Computed values

1. Tl2MgSiSe4 (P4/nbm): r2SCAN+rVV10 ΔEf -0.74 eV per atom
2. Nb3Re3Si2B (P-6, no. 174): r2SCAN volumetric mass density 11.79 g/cm^3, energy above the convex hull of competing phases 83 meV/atom, cohesive energy Ec 6.93 eV per atom, N(EF) 0.39 per eV per atom
3. Mn2SnS4 (Cmmm, no. 65): r2SCAN ΔEf -0.83 eV per atom
4. Cs2CdO2 (Ibam): r2SCAN conduction-band effective mass 0.37 mₑ
5. Li3PH2 (R3c, no. 161): r2SCAN atomic volume 10.9 Å³/atom
6. MgHfIr2 (Fm-3m, no. 225): PBEsol ΔEf -0.78 eV per atom
7. KGeBrF2 (P21/m), window: 120 400: r2SCAN frequency of the most intense Raman mode in the 120–400 cm⁻¹ range 146 cm⁻¹, Raman efficiency of the most intense line between 120 and 400 cm⁻¹ 1159.9 10⁻⁹ per cm and steradian, differential Raman cross-section per unit volume summed over all non-LO lines between 120 and 400 cm⁻¹ 1260.8 10⁻⁹ per cm and steradian, area of the dominant Raman band in the 120–400 cm⁻¹ window normalised to the whole-spectrum area 60 %, maximum phonon frequency ω_max at the Gamma point (no NAC) 556 cm⁻¹
8. RbNa2Au3Bi2 (R-3m, no. 166): HSE06 calculated min. direct gap 0.31 eV
9. Y2AgI2 (P-3m1): PBE ΔEf -0.85 eV per atom
10. CsTh2Se6 (Immm): r2SCAN+rVV10 atomic volume 30.6 Å³/atom
11. MoO2S (Amm2): HSE06 calculated band gap Eg 0.61 eV
12. monoclinic AgSCN: HSE06 calculated min. direct gap 3.74 eV
13. LiMg2Ni2Sb2 (P-4m2, no. 115): r2SCAN atomic volume 16.6 Å³/atom
14. Cs2CaGeBr6 (R-3, no. 148): at 0 K, the Pockels tensor largest clamped electro-optic coefficient 0.00 pm/V, maximum clamped electro-optic figure of merit n³r/ε (ε along the field) 0.00 pm/V, maximum clamped electro-optic figure of merit n³r 0.00 pm/V
15. Cd2AuAlTe4 (I-42m, no. 121): r2SCAN+rVV10 atomic volume 32.0 Å³/atom
16. CaPb2As2 (P-3m1, no. 164): HSE06 with spin-orbit coupling HSE06 band gap including spin–orbit coupling 0.00 eV, signed inversion gap at the HSE06 level (positive if normal, negative if inverted) -0.05 eV, topological gap (HSE06) 0.00 eV